formula & symmetry & system & method & remark & result \\
\hline
Mn2FeSn & Ama2 & (100)-oriented surface, 8.6 Å film & GGA-PBE & - & spin polarisation near the Fermi level -33.76 %; largest spin moment on one atom 3.478 μB \\
Heusler compound CrRu2Si & - & (110)-oriented surface, 4.1 Å film & GGA-PBEsol & not the ground state & spin polarisation near the Fermi level 22.71 %; largest spin moment on one atom 2.028 μB \\
MnPd4Zn & P21/m & (010)-oriented surface, 6.2 Å film & r²SCAN & not the ground state; doubtful & spin polarisation near the Fermi level -0.72 % \\
CeB6 & Pm-3m & Nd replacing Ce, 1 in 4 & GGA-PBE & doubtful & spin polarisation near the Fermi level 59.10 %; net spin moment of the cell 5.127 μB \\
TiVS4 & P2/m & nanosheet, 2 layers & PBE+D3(BJ) & doubtful & spin polarisation near the Fermi level 25.84 %; largest spin moment on one atom 0.423 μB \\
L12 MnZn3 & Pm-3m & (111)-oriented surface, 8.8 Å film & optB86b-vdW & not the ground state; doubtful & spin polarisation near the Fermi level -25.68 % \\
Ba2TiRuO6 & P4/mmm & - & GGA-PBE & - & spin polarisation near the Fermi level 4.62 % \\
CaRuO3 & Pnma & (100) surface, 8.3 Å film & GGA-PBEsol & - & spin polarisation near the Fermi level -16.12 %; largest spin moment on one atom 0.875 μB \\